Computed values

At the r2SCAN level, Ga grain-boundary diffusion in the (10-12)[1-210] symmetric tilt GB of HCP Ru (remark: this method missed its lab check) shows a migration barrier of the pair of substitutional Ga and a vacancy on Ru sites (along [1-210]) of 2.25 eV, a migration barrier of the pair of substitutional Ga and a vacancy on Ru sites (along [10-1-1]) of 2.67 eV and a migration barrier of the Ga interstitial or interstitialcy (along [1-210]) of 0.77 eV.